Calculated properties

orthorhombic thallous formate (TlHCO2) (Pnna, orthorhombic), conduction electrons by HSE06 + SOC => Seebeck coefficient at 300 K (doping 1e+18 per cm³) -470 μV/K, Seebeck coefficient at 300 K (doping 1e+19 per cm³) -276 μV/K, Seebeck coefficient at 300 K (doping 1e+20 per cm³) -119 μV/K, Seebeck coefficient at 300 K (doping 1e+21 per cm³) -59 μV/K
SnGeTe3 (P-31m), at 300 K by r²SCAN+rVV10 => cubic forces at classical thermal displacements percent of harmonic 21, four phonon percent of heat carrying phonons scattering 7, tunnelling percent of conductivity 6
trigonal BiMgTeO6 (P-31c, trigonal), conduction electrons by HSE06 + SOC => highest power factor over relaxation time (300 K) 8.4 ×10¹⁰ W/(m K² s), highest power factor over relaxation time (600 K) 1.4 ×10¹⁰ W/(m K² s)
monoclinic RbHB2P2O9 (P2_1/c, monoclinic), evaluated at temperature T = 600 K by r²SCAN => lattice thermal conductivity (a) 1.5 W/(m K), lattice thermal conductivity (b) 1.2 W/(m K), lattice thermal conductivity (c) 1.3 W/(m K)